Calculated properties

| compound | space group | system | theory | remark | relative contribution of atomic layer 1 from the top to the ballistic conductance [%] | relative contribution of atomic layer 2 from the top to the ballistic conductance [%] | relative contribution of atomic layer 3 from the top to the ballistic conductance [%] | relative contribution of atomic layer 4 from the top to the ballistic conductance [%] | relative contribution of atomic layer 5 from the top to the ballistic conductance [%] |
|---|---|---|---|---|---|---|---|---|---|
| Ru | P63/mmc | free-standing 1.17 nm thick (10-10) film, 10 atomic layers, both faces Ru-terminated and cut 0.78 Å above the next layer, 300 K, current along [1-210], by projection on atomic spheres | r2SCAN | magnetic here, unlike the bulk, perhaps spuriously; functionals differ widely on its moments | 11.6 | 10.9 | 9.7 | 8.6 | 9.3 |